DFT results

Compound & Symmetry & Theory & Formation energy [eV/atom] \\
\hline
tetragonal Zr$_5$Mn$_4$Au & No. 123 & r²SCAN & -0.13 \\